Simulation summary

[PBEsol0] Al5P4Sb [#82]: theoretical energy band gap = 2.61 eV
[MACE-MPA-0 (machine-learned potential)] AgLiB2O4 [#82]: polycrystalline shear modulus in the Voigt-Reuss-Hill approximation = 75.11 GPa, polycrystalline Young's modulus (Hill) = 197.6 GPa, C11 = 301.5 GPa, C12 = 107.1 GPa, C13 = 137.1 GPa, C33 = 243.6 GPa
[r2SCAN meta-GGA] Cd4MgO5 [#87], +1% biaxial strain in the (100) plane (remark: without LO-TO splitting): highest Γ-point phonon frequency = 447 cm-1
[HSE06 hybrid DFT] Ni2PdFeB2 [#42] (remark: not the ground state): density of electronic states g(E) within roughly 0.4 eV on either side of the Fermi level = 0.323 states/eV per atom, degree of spin polarisation around EF = -32.41 %, highest spin moment of any atom = 3.221 μB
[MACE-MPA-0 (machine-learned potential)] Bi3AuNi [#11]: heat of formation = -0.06 eV per atom
[HSE06 hybrid DFT] NbZrPb2O6 [#160]: average volume per atom = 13.9 Å^3/atom
[HSE06 hybrid DFT] rock-salt VC, +2.25% shear strain between [110] and [001] (remark: without LO-TO splitting): highest Γ-point phonon frequency = 560 cm-1
[DFT (PBEsol)] Al2B4N3P3 [C222]: heat of formation = -0.46 eV per atom